{"compound": "tetragonal In2Se2S", "space_group": "I41md", "system": "F interstitial", "method": "r2SCAN", "remark": "may include the filling of a band", "F–host binding energy for a single guest atom [eV]": 2.07}